Calculations on the initial uptake of tetrakis(dimethylamido)hafnium after the inhibitor butylphosphonic acid (100 Pa; a layer with a one-molecule gap in each cell wherever it stays) on bare Ru(0001) versus amorphous HfO2 with 6.7 OH per nm² (precursor at 10 Pa) with transition-state theory on rev-vdW-DF2//r2SCAN+rVV10 (no better than guessing on published processes) (remark: this method missed its lab check on sticking probabilities; first steps on ideal surfaces, not a film's selectivity; one patch of a glass that a learned potential made; the limits are for a further step that takes 1 s or no time; this approach missed its lab check on selectivity; uptake on HfO2 may be too high; uptake on Ru(0001) may be too low) yield a lower bound on the uptake rate on Ru(0001) relative to that on HfO$_2$ at 150 °C, as log10 of -58.4, a lower bound on the uptake rate on Ru(0001) relative to that on HfO$_2$ at 250 °C, as log10 of -49.2, an upper estimate of log10 of the uptake rate on Ru(0001) relative to HfO$_2$ at 150 °C of -13.1 and an upper estimate of log10 of the uptake rate on Ru(0001) relative to HfO$_2$ at 250 °C of -10.6.